Computed values

- LaYSb (I4/mmm): r²SCAN+rVV10 permittivity at 633 nm (ε1) 1.9, permittivity at 633 nm (ε2) 13
- Ag6TiCl12 (R-3): HSE06 calculated band gap 0.00 eV
- BaAgPuSe3 (Cmcm): r²SCAN+rVV10 electron mass (along c) 3.1 m_e, electron mass (along a) 6.5 m_e
- MgNb4Rh5 (P4/mmm): r²SCAN bulk modulus 200 GPa
- MgCr2Ir3 (P4/mmm): r²SCAN states at the Fermi level 0.68 per eV per atom
- La2AgAu3Zn4 (P-4m2): r²SCAN width of hyperbolic range 0.00 eV, mean interband ε2 from 800 to 2500 nm 44
- CaLaPdGe2 (C2/m): r²SCAN plasma frequency 2.61 eV, rms Fermi velocity 3.64 ×10⁵ m/s, resistivity times mean free path 28.3 ×10⁻¹⁶ Ω m², lowest plasma frequency 1.82 eV, highest plasma frequency 3.32 eV, resistivity times mean free path along best axis 18.5 ×10⁻¹⁶ Ω m²
- RbAlSe2 (Fddd): r²SCAN+rVV10 nearest neighbours (Al–Se) 2.38 Å, nearest neighbours (Rb–Se) 3.62 Å